Calculations on tetragonal Cs2SCl4Br2 (space group I4/mmm, No. 139) with DFT-r2SCAN yield an electron band mass of 0.60 m_e. Calculations on fluorite-type magnesium difluoride with rVV10 yield a Hill-averaged Poisson ratio of 0.351. In the lab, MgF2 (rutile, P42/mnm) shows a Poisson's ratio of 0.26 (single crystal). With mBEEF, we obtain for C4H12Br4FeAs (space group F-43m) (at 1 GPa) a magnetic moment of 0.23 Bohr magnetons per atom. Calculations on tetragonal Ga3Ni2Mn (space group P4/mmm, No. 123) with DFT-PBEsol (remark: not the ground state) yield a polycrystalline transverse sound velocity of 2.733 km s⁻¹ and a ΘD (elastic) of 397.1 K. With DFT-HSE06, we obtain for orthorhombic Co3MoW2 (space group Pmm2, No. 25) (remark: doubtful: the k-mesh, or the interpolation on it, may be too coarse) a density of states within about 0.2 eV of the Fermi energy of 0.613 states/eV per atom. Calculations on hexagonal Au2Nb (space group P6/mmm, No. 191) with MACE-MPA-0 (machine-learned potential) yield a ΔHf of -0.12 eV per atom. With GFN1-xTB (tight binding), we obtain for 4H-germanium carbide (uniaxial [0001] strain of -1.5%) an atomic volume of 12.3 Å3/atom. With DFT-r2SCAN, we obtain for tetragonal Cu4Co (space group P4_2/m, No. 84) (fixed PdCu4 cell) a magnetic moment of 0.36 Bohr magnetons per atom. With MACE-MPA-0 (machine-learned potential), we obtain for NbSe2 (space group P63/mmc) (remark: doubtful: it includes the strain energy of another functional's geometry) a ΔHf of -0.84 eV per atom. Calculations on YScAlIn3Te6 (space group C2) (C2 order with 47% unlike pairs) with DFT-r2SCAN yield a relative energy taking the C2 atomic ordering with 40% unlike-species pairs as zero of 7.264 meV atom⁻¹. With DFT (LDA), we obtain for trigonal AlGa7S8 (space group P3m1, No. 156) an electron band mass of 0.61 m_e. With r²SCAN+D3(BJ), we obtain for SiSSe (space group P2) (on the lattice of GeSSe) a B0 of 24 GPa. Calculations on NiPtCuAl3 (space group Pmm2) with DFT-PBEsol yield an atomic volume of 15.8 Å3/atom. Calculations on monoclinic Fe6Mn (space group C2/m, No. 12) with DFT-PBEsol (remark: not the ground state; doubtful) yield a d_min(Fe–first shell) of 2.402 angstrom and a maximum first-shell Fe–neighbour separation r_max of 2.428 angstrom. Calculations on monoclinic TaCrMg2N4 (space group P2/m, No. 10) with DFT-PBEsol yield a magnetic moment of 0.00 Bohr magnetons per atom. With r²SCAN+rVV10, we obtain for Pb5Se2I6 (space group C2/m) a calculated band gap of 1.88 eV. Calculations on tetragonal Au2Cr (space group I4/mmm, No. 139) (uniaxial [001] strain of -1.2%) with r²SCAN+rVV10 yield a magnetic moment of 0.00 Bohr magnetons per atom. Calculations on orthorhombic Ga2BaSe4 (space group Cccm, No. 66) ((010) biaxial strain, ε = +0.75%) with PET-MAD-S 1.6 (machine-learned potential) yield an atomic volume of 29.6 Å3/atom. With DFT-PBEsol, we obtain for monoclinic CuZn2Gd2 (space group C2/m, No. 12) an atomic volume of 20.3 Å3/atom. Calculations on CrPTe3 (space group C2/m) with DFT-HSE06 yield a magnetic moment of 0.58 Bohr magnetons per atom. With TM, we obtain for tetragonal AgCu2 (space group I4/mmm, No. 139) (remark: doubtful: it includes the strain energy of another functional's geometry) a ΔHf of 0.09 eV per atom. With DFT-r2SCAN, we obtain for cubic AuCo4Ta (space group F-43m, No. 216) (remark: doubtful; without LO-TO splitting) a highest phonon wavenumber at q = 0 (without LO–TO splitting) of 330 cm^-1. Calculations on tetragonal Nb2BaNa2O7 (space group I4/mmm, No. 139) with DFT-r2SCAN yield a ΔHf of -2.87 eV per atom. With DFT (LDA), we obtain for trigonal Zr3HfSTe7 (space group P3m1, No. 156) ((0001) biaxial strain, ε = +1.6%) a density of states within about 0.4 eV of the Fermi energy of 0.344 states/eV per atom.